Q: What does transition-state theory on r²SCAN+rVV10 give for the reaction O-MoCl4* + H2O → O-MoCl3(OH)* + HCl (co-reactant's ligand exchange; following O-H* + MoCl5 → O-MoCl4* + HCl; the grafted Mo is bonded to two O of the surface) on monoclinic HfO2(-111) ALD starting surface with 2.3 terminal hydroxyls and 2.3 bridging hydroxyls (OH) per nm² (periodic surface cell, 1.31 nm²) (remark: this method missed its lab check on barriers; a higher saddle may lie on the way; the barrier may be largely the molecule's release from another site)?
A: The base-10 logarithm of the per-site rate (s⁻¹, per free site) of barrier crossing from the gas at 1 Torr and 400 °C is -2.7, the log10 of the rate constant in s⁻¹ from the adsorbed state at 100 °C is -13.8, the log10 of the rate constant in s⁻¹ from the adsorbed state at 200 °C is -8.1, the log10 of the rate constant in s⁻¹ from the adsorbed state at 300 °C is -4.4 and the log10 of the rate constant in s⁻¹ from the adsorbed state at 400 °C is -1.8.

Task: estimate the CCSD(T)-corrected RPA+rSE//r²SCAN+rVV10 result for NH3 adsorbed on α-cristobalite SiO2(101) with 4.9 OCH3 per nm² (coverage 0.61 per nm², intact) (remark: not checked against measurements; distant slab atoms move, so it may depend on the cell's size; at best metastable, as a reacted form is lower in r2SCAN+rVV10).
Answer: adsorption energy (negative if bound) -0.28 eV

Q: What does HSE06 + Boltzmann transport with a constant mean free path give for Al2CoY in Cmcm (geometry optimized at the r²SCAN level, axis convention a < c < b) (remark: the same calculation in r2SCAN missed its lab check)?
A: The ordinary RH at 295 K (H ∥ a, low-field limit, negative if electron-like) is -2.95 ×10⁻¹⁰ m³/C, the weak-field ordinary Hall coefficient at 295 K with the magnetic field along the b axis is 1.57 ×10⁻¹⁰ m³/C, the ordinary Hall coefficient R0 in the low-field limit (T = 295 K, H ∥ c, negative for electrons) is -1.15 ×10⁻¹⁰ m³/C and the ordinary RH at 295 K (low-field limit, directional average, negative if electron-like) is -0.843 ×10⁻¹⁰ m³/C.

Task: estimate the ωB97M-V//ωB97X-D3(BJ) result for the gas-phase dissociative electron attachment e⁻ + phenol → Ph + OH⁻ (remark: not checked against measurements).
Answer: thermochemical threshold at 0 K 3.08 eV

Task: estimate the HSE06 on r²SCAN geometries result for crystalline InGaZnO4 (R3m) at a substitutional Sr doping level of 3.1×10²¹/cm³ (Zn-site fraction 25%) (crystal with separate Ga and Zn layers, neutral dopants in a periodic supercell, undoped r2SCAN lattice parameters, without SOC) (remark: not checked against measurements).
Answer: host-band free-carrier density normalised to the dopant density 0.00 and calculated host Eg without dopants 2.996 eV

Task: estimate the ωB97M-V/SMD//B3LYP-D4 result for H2F3⁻-mediated Si–N bond breaking in the Si(OH)3-NH2 cluster model of silicon nitride in water (3 additional explicit water molecules, 1 M etchant, associative mechanism) (remark: this method missed its lab check; ωB97M-V's Si-N barriers are far below those from measured etch rates).
Answer: gas-phase ΔEel part of the activation Gibbs energy at 25 °C 114.9 kJ mol⁻¹, continuum solvation contribution to the Gibbs energy of activation at 25 °C -93.2 kJ mol⁻¹, ΔZPE term of the free-energy barrier ΔG‡ at 25 °C -0.4 kJ mol⁻¹, thermal enthalpy contribution to the Gibbs free energy of activation at 25 °C -0.8 kJ mol⁻¹ and contribution of the entropy of activation to ΔG‡ at 25 °C (−TΔS‡) -0.1 kJ mol⁻¹

Q: What does LAK on r²SCAN geometries give for a Ga atom (neighbours O at 1.80, 1.80 and 1.87 Å; nearest metal In at 2.99 Å; 2.08 Å from the defect) at an O vacancy (charge +1; the missing O was bonded to 1 In and 2 Ga; nearest metals Ga at 1.8 Å, Ga at 2.1 Å, In at 2.6 Å, Ga at 3.3 Å and Zn at 3.6 Å) in amorphous In-Ga-Zn oxide (In:Ga:Zn = 3:2:1) (remark: a learned potential made the glass; it may ionize in a larger cell; this form is never the stable one in HSE06)?
A: The integrated s spin density within the atom's PAW sphere is 0.017 electrons, the spin-up minus spin-down p occupancy of the atom's PAW sphere is 0.021 electrons and the d spin density integrated over the atom's PAW sphere is 0.009 electrons.

Task: estimate the r²SCAN with semicore states result for a Zn atom (bonded to 4 O at 1.94 to 2.04 Å) in amorphous Ga-Zn oxide (Ga:Zn = 5:1) (defect-free, quenched sample 2) (remark: such values missed their lab check; a learned potential made the glass).
Answer: QCC C_Q for Zn-67 -17.6 MHz

Q: What does HSE06 on r²SCAN+rVV10 geometries give for gadolinium substituted on the hafnium site at the 180° domain wall on (100) in ferroelectric Pca2_1 HfO2 (wall without tetragonal-mode reversal or polar-layer shift, moving with O kept inside its cation tetrahedron, one q = -1 defect per 51 Å² of wall, located at (0, 0, 0) in the non-polar parent cell) (remark: not checked against measurements; the fixed cell favours places midway through a step; depends on the cell's width; uncorrected for its images' field, which can attract the wall)?
A: The activation energy for the domain wall to step through the defect (easier direction) is 0.020 eV, the domain-wall step barrier through the defect, harder direction is 0.022 eV, the overall barrier to wall passage through the defect, lower-barrier direction is 0.433 eV and the highest overall energy barrier for domain-wall motion past the defect in the harder direction is 0.436 eV.

Task: estimate the r2SCAN result for Co at the Σ3 (112)[1-10] symmetric tilt grain boundary in fcc Cu (one solute atom per 0.63 nm²) (remark: not checked against measurements).
Answer: solute segregation energy at the fracture surface, lowest-energy site of both surfaces, relative to a substitutional site in bulk Cu (negative means attraction to the surface) 0.01 eV

Task: estimate the r2SCAN result for an O atom (bonded to 2 In and 2 Ga; 2.82 Å from the defect) at an O vacancy holding one H (charge -1; as H on metal; the missing O was bonded to 3 In; nearest metals In at 1.7 Å, In at 1.9 Å, In at 2.4 Å, Ga at 3.4 Å and In at 3.4 Å) in amorphous In-Ga-O with In:Ga = 1:1 (remark: not checked against measurements; a learned potential made the glass; metals trap two of the electrons, and in HSE06 such forms are almost never as stable as charge +1; without the cell's charged background, about 0.2 eV higher per unit of positive charge; with the core hole its sign may differ).
Answer: O 1s binding energy shift without final-state effects, relative to the O average in the defect-free film 0.71 eV and O 1s BE shift (initial state only, same atom, defective minus pristine) -0.04 eV

Task: estimate the rev-vdW-DF2 result for the reaction BCl3* → BCl2* + Cl* on Mo(111) (remark: this method missed its lab check).
Answer: reaction barrier measured from the adsorbed reactant 0.05 eV and transition-state energy referenced to the vapor-phase reactant -2.53 eV

Q: What does RPBE//r²SCAN+rVV10 give for the reaction AsH3(g) → AsH2* + H* (dissociative adsorption; AsH2 goes to the Ga atom and H to the As atom) at the two atoms of one dimer (bare Ga and bare As) on clean GaAs(001)-c(4×4)α (the dimer is the middle one of its block, 1.28 nm² cell) (remark: r2SCAN+rVV10 missed its lab check on barriers)?
A: The Ea (relative to the adsorbed state) is 1.17 eV, the ΔE‡ measured from the infinitely separated reactants is 1.05 eV and the activation energy for the back reaction is 1.21 eV.

Task: estimate the rev-vdW-DF2//r²SCAN+rVV10 result for the reaction C4H12NSi* + H2O → C4H13NOSi + H* at a full inhibitor layer of bis(dimethylamino)dimethylsilane (bound by SiMe2(NMe2)2 + H* → SiC4H12N* + C2H7N; 2.0 per nm²) on OH-terminated amorphous TiO2 (4.1 OH nm⁻²) (simulation cell cross-section 1.46 nm²) (remark: r2SCAN+rVV10 missed its lab check on layers' densities and losses; one patch of a glass that a learned potential made).
Answer: activation energy Ea referenced to the adsorbed state 1.06 eV, transition-state level, with the zero of energy at the separated reactants 0.45 eV, final-state energy with products adsorbed, relative to reactants at infinite separation -0.28 eV, ΔEr for non-interacting reactants going to non-interacting products 0.96 eV and desorption energy of the gaseous by-product 1.24 eV

Task: estimate the HSE06 on r²SCAN geometries result for a Zn atom (with a share of the trapped electrons; neighbours O at 1.97, 2.09 and 2.11 Å; nearest metal Zn at 2.42 Å; 1.53 Å from the defect) at an O vacancy holding one H (charge -1; as H on metal; the missing O was bonded to 4 Zn; nearest metals Zn at 1.5 Å, Zn at 1.7 Å, In at 2.1 Å, Zn at 2.7 Å and Zn at 3.3 Å) in In-Ga-Zn oxide (amorphous, 1:1:4 metal atomic ratio) (remark: such values missed their lab check; a learned potential made the glass; it may ionize in a larger cell; metals trap two of the electrons, and in HSE06 such forms are almost never as stable as charge +1).
Answer: QCC C_Q for Zn-67 14.1 MHz and η (EFG) 0.65

Task: estimate the PBE0-D3(BJ)//ωB97X-D3(BJ) result for dissociative ionization of gaseous HfCl3(NCO) into HfCl2(NCO) + Cl⁺ + 2 e⁻ by electron impact (remark: not checked against measurements).
Answer: thermochemical threshold at 0 K 18.20 eV